{"compound": "Ge₃Sn₃N₈", "space_group": "R3̄m, rhombohedral", "method": "DFT (PBEsol)", "calculated direct band gap [eV]": 0.505}
{"compound": "CsTlF₃", "space_group": "Fm3̄m, cubic", "system": "-1.6% isotropic strain within the (110) plane", "method": "HSE06@PBE", "calculated direct band gap [eV]": 3.748}
{"compound": "Ge₃Si₃N₈", "space_group": "Pm, monoclinic", "system": "+2.25% (001) biaxial strain, out-of-plane dimension fixed", "method": "HSE06@PBE", "calculated direct band gap [eV]": 4.420}
{"compound": "SnGeSeTe", "space_group": "Pmn2₁, orthorhombic", "system": "under uniaxial strain of +2% in the [001] direction", "method": "rev-vdW-DF2", "calculated direct band gap [eV]": 0.603}
{"compound": "Ba₃Ti₂PbO₉", "space_group": "Cmmm, orthorhombic", "method": "HSEsol", "calculated direct band gap [eV]": 3.212}
{"compound": "Mo₄SeTe₇", "space_group": "Pm, monoclinic", "method": "PBE0@PBE", "calculated direct band gap [eV]": 1.788}
{"compound": "GeF₂", "space_group": "P2₁2₁2₁, orthorhombic", "method": "DFT (PBE)", "calculated direct band gap [eV]": 4.327}
{"compound": "Li₂TaNbO₆", "space_group": "R3̄, rhombohedral", "method": "PBE0@PBE", "calculated direct band gap [eV]": 5.586}
{"compound": "Ga₄N₃P", "space_group": "P6̄m2, hexagonal", "method": "DFT-LDA", "calculated direct band gap [eV]": 0.331}
{"compound": "CdPbO2", "space_group": "P4mm", "method": "vdW-DF-C09", "calculated direct band gap [eV]": 1.391}
{"compound": "Cd2SSe", "space_group": "P3m1", "method": "PBE0", "calculated direct band gap [eV]": 2.298}
{"compound": "Mg₃Zn₂O₅", "space_group": "R3̄m, rhombohedral", "system": "P = 4 GPa", "method": "DFT (PBE)", "calculated direct band gap [eV]": 2.390}
{"compound": "Ga4SeS3", "space_group": "P3m1", "system": "-1.2% uniaxial strain along [1-100]", "method": "PBE+D3(BJ)", "calculated direct band gap [eV]": 1.439}
{"compound": "BaPbN₂C₂S₂Cl₂", "space_group": "Pm, monoclinic", "method": "HSE06@PBE", "calculated direct band gap [eV]": 3.988}
{"compound": "BaAuTeF", "space_group": "P4/nmm", "method": "DFT (PBE)", "calculated direct band gap [eV]": 0.681}
{"compound": "SnGe₂SeTe₂", "space_group": "Imm2, orthorhombic", "system": "+3.6% (001) biaxial strain, out-of-plane dimension fixed", "method": "mBJ", "calculated direct band gap [eV]": 0.423}